Computed values

| formula | symmetry | theory | remark | result |
|---|---|---|---|---|
| solid solution of 25 mol% WS<sub>2</sub> in MoS<sub>2</sub>, Ta-doped at a level of 10^18.5 cm⁻³, grown under hydrogen (10^−4 bar, 1100 °C, anion share 0) and thermally annealed at 675 °C | - | r²SCAN | hydrogen from H2 or its compound with the anion, whichever gives it the lower chemical potential | log10 of the p-type carrier density in 1/cm³ 18.00; log10 of the solubility limit in cm⁻³ 20.86; thermodynamic supersaturation -1.25 eV |
| AcPtInSn<sub>2</sub> intermetallic | No. 99 | r²SCAN | - | net spin moment 0.0 Bohr magnetons per atom |